DFT-LDA gives the (110) surface plane of PuRu (Pm3̄m) (t_film = 9.4 Å) (remark: doubtful) a D(E) averaged from about 0.2 eV below to about 0.2 eV above E_F of 2.812 states/eV per atom, a degree of spin polarisation around E_F of 74.11 % and a highest spin magnetic moment among all atomic sites of 4.696 Bohr magnetons.
DFT-LDA predicts that the (001) surface plane of scheelite ScVO₄ (t_film = 5.3 Å) has a valence band maximum below the vacuum level of 8.19 eV.
DFT (r2SCAN) gives NaLiMg₄In₂Se₈ (Pm) an atomic volume of 27.2 Å^3/atom.
rVV10 gives InGa₂Te₃ (Cm) a bulk modulus B of 25 GPa.
In the lab, Ni (Fm-3m) shows a mean surface energy of 1.9 J/m² (solid-vapour, near melting point). PET-OMat-S (machine-learned potential) gives the (111) surface plane of Ni (t_film = 12.0 Å) a surface energy of 2.05 J/m^2.
optPBE-vdW predicts that a Sb-on-Se substitution (site 7 of 7) in Cd₄Zn₄Se₇Te (P3m1) (x_Sb = 4.76%) has a theoretical highest occupied to lowest unoccupied eigenvalue gap of 0.000 eV.
MGGAC gives the (110) surface of Ta2VFe (P4/mmm) (8.7 Å film) a D(E) averaged from about 0.2 eV below to about 0.2 eV above E_F of 0.878 states/eV per atom, a degree of spin polarisation around E_F of -13.64 % and a highest spin magnetic moment among all atomic sites of 1.745 Bohr magnetons.
DFT (PBEsol) gives the (010) surface plane of SrCuInSe₃ (P2₁/m) (t_film = 8.1 Å) a CBM depth below vacuum of 3.78 eV.
r²SCAN+D3(BJ) gives Cd3Hg2S4Te (Imm2) an effective mass of electrons of 0.06 m_0.
MS-PBEl gives a sheet of InGeS3 (C2/m) (2 layers) a valence band maximum below the vacuum level of 5.62 eV.
WC predicts that gamma-TiCu (P4/nmm) has a D(E) averaged from about 0.4 eV below to about 0.4 eV above E_F of 0.616 states/eV per atom.
DFT-LDA gives the (10-10) surface of AlSnO3 (P-31m) (8.6 Å film) a theoretical minimum direct band gap of 2.134 eV.